CdZnTe2 in R3m by DFT-PBEsol -> energy of formation -0.37 eV/atom
Zn3Ta in Pm-3m by PET-OMat-S (machine-learned potential) -> energy of formation -0.07 eV/atom
Pd3PtSi4 in Pm by DFT (LDA) (remark: doubtful: it includes the strain energy of another functional's geometry) -> energy of formation -0.64 eV/atom
GaB3N2Sb2 in P3m1 by PET-OMAD-S (machine-learned potential) -> energy of formation 0.38 eV/atom
GaIn2AsSb2 in P3m1 by DFT-PBEsol -> energy of formation -0.11 eV/atom
L10 PdNi by DFT (LDA) -> energy of formation 0.05 eV/atom
AgZr in R-3m by rev-vdW-DF2 (remark: doubtful: it includes the strain energy of another functional's geometry) -> energy of formation 0.07 eV/atom
PtInSn in F-43m by PET-OMat-S (machine-learned potential) -> energy of formation -0.49 eV/atom
Mo2AlAgO8 in P2 by SCAN (remark: doubtful: it includes the strain energy of another functional's geometry) -> energy of formation -2.11 eV/atom
phenacite-type Ge3N4, input structure in space group P63/m by DFT-PBEsol (remark: doubtful: it includes the strain energy of another functional's geometry) -> energy of formation -0.20 eV/atom; vs measured: Ge3N4 (phase not stated): formation enthalpy -15.7 kcal/mol, or -0.0973 eV/atom (298 K)
Mn2HgSeTe2 in P3m1 by SevenNet-l3i5 (machine-learned potential) (remark: not the ground state) -> energy of formation -0.20 eV/atom
CuBO2 in P21/c by SevenNet-l3i5 (machine-learned potential) (remark: doubtful: it relaxed to a cell whose proportions differ from the given one's by over 8%) -> energy of formation -1.55 eV/atom
Ta2Co in Fm-3m by SevenNet-0 (machine-learned potential) -> energy of formation 0.10 eV/atom
LuScO3 in R32 by DFT-r2SCAN (remark: doubtful: it includes the strain energy of another functional's geometry) -> energy of formation -3.80 eV/atom
MgAg2 in Fd-3m by DFT-r2SCAN (remark: doubtful: it includes the strain energy of another functional's geometry) -> energy of formation -0.05 eV/atom
VO2Br in P4/mmm by DFT-PBE -> energy of formation -1.56 eV/atom
Sc2Ge3S6 in R3m by rev-vdW-DF2 -> energy of formation -1.10 eV/atom
VTa3Se10 in Amm2 by WC (remark: doubtful: it includes the strain energy of another functional's geometry) -> energy of formation -0.28 eV/atom
Al3YO6 in R3 by LAK (remark: doubtful: it includes the strain energy of another functional's geometry) -> energy of formation -3.39 eV/atom
Ag3Li3I5Br in P3m1 by DFT (LDA) -> energy of formation -1.04 eV/atom
Ti10NiAl4Sb in I422 by DFT-PBE -> energy of formation -0.28 eV/atom
Ge2As2Te5 in P-3m1, P-3m1 chemical order, 0% hetero-pairs by rev-vdW-DF2 -> energy of formation -0.03 eV/atom
CaC2-II in C2/c by DFT (LDA) (remark: doubtful: it includes the strain energy of another functional's geometry) -> energy of formation 0.11 eV/atom; vs measured: CaC2 (C11, I4/mmm): formation enthalpy -59.8 kJ/mol (298 K)
Ga2TeSe in P-6m2, P-6m2 order with 35% unlike pairs by PBE+D3(BJ) -> energy of formation -0.40 eV/atom
In5SbAs4 in R3m by MACE-MPA-0 (machine-learned potential) -> energy of formation -0.21 eV/atom
NbTa2N3 in Imm2, Imm2 chemical order, 42% hetero-pairs by DFT-r2SCAN (remark: doubtful: it includes the strain energy of another functional's geometry) -> energy of formation -1.32 eV/atom
HfTi2IrSi4 in Pm by DFT-PBEsol (remark: doubtful: it includes the strain energy of another functional's geometry) -> energy of formation -0.68 eV/atom
NiPt2CoSi4 in Pm by DFT (LDA) (remark: doubtful: it includes the strain energy of another functional's geometry) -> energy of formation -0.70 eV/atom
GaP in R-3m by MS2 -> energy of formation -0.28 eV/atom; vs measured: GaP (zincblende, F-43m): formation enthalpy -100.4 kJ/mol (298.15 K)
InGaO3 in Pm-3m by DFT-r2SCAN -> energy of formation -1.33 eV/atom
AlGa5As6 in Cm by DFT-PBE -> energy of formation -0.36 eV/atom
B2NP in P-6m2 by DFT (LDA) -> energy of formation 0.08 eV/atom